Nitrogen trapped by the cobalt vacancy in CoSi (space group #198) (N coordination: 3 Si + 1 Co, incl. E_f of the Co vacancy, μ_N from N2(g), μ_Co from elemental Co) was studied in PBEsol on rescaled r²SCAN geometries (remark: not checked against measurements), where its energy of solution ΔE_sol (ZPE not included) equals 3.51 eV and its ΔE_sol (with r2SCAN ZPE correction) equals 3.54 eV.